First-principles data

When neutral H at an interstitial site (H_i) in orthorhombic Mn3FeNi12 [Cmmm] (32-atom supercell) is calculated with r2SCAN, the DOS within ~0.4 eV of EF is 0.500 states/eV per atom, the spin polarization ratio near the Fermi energy is -35.32 %, the M_tot per cell is 44.1 Bohr magnetons and the maximum local spin moment is 3.628 Bohr magnetons.
When a Zn atom occupying an Al lattice site (Zn_Al) in monoclinic Hf3Rh2CuGaAl2 [Cm] (1 out of 6) is calculated with r2SCAN (remark: doubtful: the average over energy may be far from the value at the Fermi level itself, and can even change the other way), the DOS within ~0.4 eV of EF is 0.344 states/eV per atom.